Within r2SCAN, FeZn7 [Fm-3m] is found to have a plasma frequency ω_p of 6.68 eV, a root-mean-square Fermi velocity of 9.07 ×10⁵ m/s, a bulk resistivity × electron mean free path of 11.6 ×10⁻¹⁶ Ω m² and a degree of spin polarization of the current of 56 %.

delafossite TlYbSe2 was studied in r2SCAN+rVV10, where its plasma frequency ω_p equals 0.64 eV, its root-mean-square Fermi velocity equals 0.90 ×10⁵ m/s, its bulk resistivity × electron mean free path equals 131 ×10⁻¹⁶ Ω m², its lowest plasma frequency ω_p equals 0.57 eV, its max. plasma freq. equals 0.67 eV and its ρ × λ (best axis) equals 117 ×10⁻¹⁶ Ω m².

YSc2RhIn3Ge2 [Amm2] was studied in r2SCAN, where its plasma frequency ω_p equals 2.68 eV, its root-mean-square Fermi velocity equals 4.40 ×10⁵ m/s, its bulk resistivity × electron mean free path equals 31.0 ×10⁻¹⁶ Ω m², its lowest plasma frequency ω_p equals 2.58 eV, its max. plasma freq. equals 2.84 eV and its ρ × λ (best axis) equals 24.7 ×10⁻¹⁶ Ω m².

Within r2SCAN, ScZrFeNi [F-43m] is found to have a plasma frequency ω_p of 4.17 eV, a root-mean-square Fermi velocity of 4.72 ×10⁵ m/s, a bulk resistivity × electron mean free path of 14.1 ×10⁻¹⁶ Ω m² and a degree of spin polarization of the current of 74 %.